Calculated properties

- In dissolved in Pt at 850 K: DFT-r2SCAN segregation energy at the deepest site -0.440 eV, volume added per dissolved atom 3.463 Å³
- orthorhombic Pd3Te2(010)/tetragonal CaHBr(001): r2SCAN+rVV10 with HSE06 band edges (remark: this method failed a lab check: a barrier's change between two metals on one substrate) electron barrier 1.95 eV, hole barrier 3.20 eV
- cubic CoSb3(110)/cubic Si(110) interface: r2SCAN+rVV10 work of separation 1.89 J/m², shortest distance across 2.14 Å, interface dipole -0.53 eV
- Au/ZnO(0001) interface: DFT-r2SCAN interface energy 1.04 J/m²
- Ru(0001)/MoO3(100) (molybdite type) stack: r2SCAN+rVV10 spacing 1.94 Å
- VN on c-BN(001): r2SCAN with HSE06 band edges (remark: this method failed its lab check) electron barrier 3.62 eV, hole barrier 2.16 eV
- Fm-3m Yb(100) on I41/amd TiO2(112): r2SCAN+rVV10 shortest distance across 2.21 Å, interface dipole -2.62 eV
- Hf0.8Sc0.2O1.9–InGaSb2 interface: dielectric-dependent PBE0 (remark: a learned potential made the glass; this method failed its lab check) calculated insulator gap 6.233 eV